compound  symmetry  functional  result
Fe₄S₃ (iron sulfide)  #161  r²SCAN+rVV10  largest atom-resolved magnetic moment 2.95 μ_B; saturation magnetization 0.00 T; energy gain of the FM state over the most stable alternative spin configuration -101 meV per magnetic atom
intermetallic Co₃ZnGa₃  #62  r2SCAN meta-GGA  formation energy -0.15 eV atom⁻¹